Computed values

[Boltzmann equation in r2SCAN, with In's mass set to 69.7] Ga1 In1 Te3 (Cc, No. 9), temperature: 300, mass of: In, mass: 69.7: share of κ_lat due to interband phonon tunnelling at 300 K (r2SCAN, Boltzmann equation, mass substitution on one element) = 3.12 %, 4-phonon to total scattering rate ratio τ_4ph⁻¹/τ_tot⁻¹ for heat-carrying modes with one element's mass rescaled (phonon BTE, r2SCAN, 300 K) = 17.9 %, mean free path Λ_50 at which the normalized cumulative κ_lat reaches 0.5 (r²SCAN BTE, one element's mass modified, T = 300 K) = 63.9 nm, lattice thermal conductivity along the a axis at 300 K from the Boltzmann transport equation in r2SCAN with the atomic mass of one element changed = 2.12 W/mK, b-direction κ_ph at 300 K from the Peierls–Boltzmann equation at the r²SCAN level, with one element assigned a different atomic mass = 1.60 W/mK, phonon thermal conductivity in the c direction at 300 K from the BTE with r2SCAN force constants and one element assigned a different mass = 2.15 W/mK